compound & space group & theory & formation energy per atom [eV/atom] \\
\hline
Cu2HgGeSe2S2 & Fmm2 & r2SCAN & -0.33 \\
CaAlSiN3 & P21 & r2SCAN & -1.53 \\